{"compound": "cubic copper", "space_group": "Fm-3m", "system": "(111) cleavage through a layer of substitutional S on Cu sites, S coverage 4.52 atoms nm⁻² or 1 per 4 primitive 1×1 cells, no net cell charge, cleavage through a 2.06 Å interlayer gap", "method": "RPBE on rescaled r2SCAN geometries", "remark": "not checked against measurements", "relaxed work of separation (both faces together) [J/m²]": 1.393}